Simulation summary

Crystal, Symmetry, System, Functional, Remark, Result, lab value
zinc blende ZnSe, -, -, PET-MAD-S 1.6 (machine-learned potential), -, incompressibility 61 GPa, "bulk modulus 62 GPa (zincblende, ultrasonic)"
BaRh3Zn2, "P6/mmm, #191", "-3.6% (0001) biaxial strain, out-of-plane dimension fixed", PET-OMat-S (machine-learned potential), -, energy relative to the unstrained structure 38.86 meV/atom; average in-plane stress (σ_xx + σ_yy)/2 (tensile > 0) -10.15 GPa, -
Pd3Pt3Ge8, P2/m, -, WC, doubtful: it includes the strain energy of another functional's geometry, formation energy from the elements -0.36 eV atom⁻¹, -
NbZrW2C4, "P2/m, #10", -, PBEsol, -, formation energy from the elements -0.37 eV atom⁻¹, -
cubic BZO, -, -, vdW-DF-C09, doubtful, hole effective mass (harmonic mean over directions) 1.171 m_0, -
SrNiCuAu, Pm, +1% biaxial strain in the (100) plane, PET-OMat-S (machine-learned potential), -, energy relative to the unstrained structure 1.209 meV/atom; average in-plane stress (σ_xx + σ_yy)/2 (tensile > 0) 0.906 GPa, -
Ca2CdZnSe4, "I-42m, #121", -, PET-OMat-S (machine-learned potential), -, volume 31.0 Å³/atom, -
Ca8Hg6AlCd, "Cmmm, #65", -, r2SCAN, -, formation energy from the elements -0.52 eV atom⁻¹, -
BaTiSe3 (barium titanium selenide), "P63/mmc, #194", "ε_[0001] = +2%, uniaxial", rMS-RPBEl, -, volume 27.4 Å³/atom, -
LaPtPb2Si, I4mm, -, rev-vdW-DF2, -, density of electronic states g(E) within roughly 0.2 eV on either side of the Fermi level 0.389 states/eV per atom; G_Hill 15.03 GPa; isotropic Young's modulus in the Voigt–Reuss–Hill (VRH) scheme 41.99 GPa; single-crystal elastic constant C11 83.91 GPa; single-crystal elastic constant C12 60.23 GPa; single-crystal elastic constant C13 59.27 GPa, -
Fe4As3PSe4, P1, P1 order with 40% unlike pairs, HSE06, -, ρ 7.302 g/cm3; average nearest-neighbor distance 2.308 Å; lattice constant a 6.411 Å; b-axis lattice constant 8.202 Å; c-axis lattice parameter 8.203 Å, -
MoPtB2, "Pnma, #62", -, PBEsol, -, formation energy from the elements -0.31 eV atom⁻¹, -
CuAgSn6, "R-3, #148", -, PBEsol, without LO-TO splitting, highest phonon wavenumber at q = 0 (without LO–TO splitting) 195 cm⁻¹, -
Y2Zr6SO, Fm-3m, -, r2SCAN, -, formation energy from the elements -0.94 eV atom⁻¹, -
NbS (niobium monosulfide), "P-6m2, #187", "ε_[1-100] = -0.75%, uniaxial", PBEsol, -, "density of electronic states g(E) within roughly 0.2 eV on either side of the Fermi level 0.593 states/eV per atom; mean magnitude of the group velocity on the Fermi surface 5.902 10⁵ m/s; energy relative to the unstrained structure 0.636 meV/atom; uniaxial stress (+ tensile, − compressive) -1.833 GPa", -
Mg3Ga3Si2SbO14, "P321, #150", -, TM, -, hole effective mass (harmonic mean over directions) 3.207 m_0, -
YSc2InC, "P4/mmm, #123", -, mBEEF, -, formation energy from the elements -0.74 eV atom⁻¹, -
Sc2NiAl4Ge2, "I4/mmm, #139", -, PET-OMat-S (machine-learned potential), -, minimum optical phonon frequency ω_min at the Γ point (imaginary modes negative) 82.57 cm⁻¹, -
SnGe3Si6, "I-4m2, #119", -, TPSS, -, formation energy from the elements 0.09 eV atom⁻¹, -
Ba2FeNbO6 (BFN), "P4/mmm, #123", "67% unlike-species pairs, P4/mmm ordering", r2SCAN, -, net spin moment 0.50 μB/atom, -
Nb3MoAl2C2, P3m1, -, HSE06, without LO-TO splitting, highest phonon wavenumber at q = 0 (without LO–TO splitting) 664 cm⁻¹, -
C2H5N3O3, "Cc, #9", -, rVV10, -, m_e* 2.29 m_0, -
In5AsAlP7, "R3m, #160", biaxially strained by -3% in the (0001) plane, r2SCAN, -, volume 23.5 Å³/atom, -
La3Te2S2, "C2/m, #12", -, MACE-MPA-0 (machine-learned potential), -, minimum optical phonon frequency ω_min at the Γ point (imaginary modes negative) 51.19 cm⁻¹, -
alpha′-CoFe, -, "ε_[001] = +0.8%, uniaxial", WC, -, net spin moment 2.23 μB/atom, "unstrained CoFe (CuZn type, Pm-3m): saturation moment per atom 2.35 μB (0 K, ordered state)"
BeTe, P-3m1, -, LDA, -, calculated minimum direct band gap 2.682 eV, BeTe (F-43m): smallest direct gap 4.1 eV (298 K)
CoPdN3, R3c, -, TM, -, density of electronic states g(E) within roughly 0.2 eV on either side of the Fermi level 0.516 states/eV per atom, -
Cu2ZrTe3, "Imm2, #44", -, HSE06, -, calculated energy band gap 1.13 eV, -
Hf3PdCoPtAl3, "P-6, #174", -, PET-OMat-S (machine-learned potential), -, volume 16.9 Å³/atom, -
Pt3Cu2, R-3m, at 20 GPa, r2SCAN, -, volume 13.0 Å³/atom, -
C4H12Br4CuN2, "C2/c, #15", under 6 GPa pressure, r2SCAN+D3(BJ), without LO-TO splitting, highest phonon wavenumber at q = 0 (without LO–TO splitting) 3265 cm⁻¹, -
Ag8Al, I4/mmm, -, PET-OMAD-S (machine-learned potential), -, formation energy from the elements -0.04 eV atom⁻¹, -